DFT results

CeEuCuTeSe₂ (Cmcm, No. 63)
functional: r²SCAN+rVV10
mean Bader charge (Ce): 1.72 e
mean Bader charge (Eu): 1.47 e
mean Bader charge (Cu): 0.19 e
mean Bader charge (Te): -1.03 e
mean Bader charge (Se): -1.18 e

thorium hexaboride (Pm3̄m, No. 221)
functional: r2SCAN meta-GGA
mean Bader charge (Th): 2.06 e
mean Bader charge (B): -0.34 e

ThCo₂As₂ (P4/nmm, No. 129)
functional: r2SCAN meta-GGA
mean Bader charge (Th): 1.82 e
mean Bader charge (Co): -0.19 e
mean Bader charge (As): -0.71 e

Zn₂Pt₃O₈ (C2/m, No. 12)
functional: r2SCAN meta-GGA
mean Bader charge (Zn): 1.38 e
mean Bader charge (Pt): 1.61 e
mean Bader charge (O): -0.95 e

SrMgZn2Ga (I4mm)
functional: r2SCAN meta-GGA
mean Bader charge (Sr): 1.33 e
mean Bader charge (Mg): 1.20 e
mean Bader charge (Zn): -0.79 e
mean Bader charge (Ga): -0.96 e

V₃Cr₂Fe (P4/mmm, No. 123)
functional: r2SCAN meta-GGA
mean Bader charge (V): 0.57 e
mean Bader charge (Cr): -0.41 e
mean Bader charge (Fe): -0.87 e

MgCo₂SbO₆ (R3, No. 146)
functional: r²SCAN+U
mean Bader charge (Mg): 1.77 e
mean Bader charge (Co): 1.46 e
mean Bader charge (Sb): 3.03 e
mean Bader charge (O): -1.29 e

RbKNaCl₃ (P2₁/m, No. 11)
functional: r²SCAN+rVV10
mean Bader charge (Rb): 0.86 e
mean Bader charge (K): 0.85 e
mean Bader charge (Na): 0.88 e
mean Bader charge (Cl): -0.86 e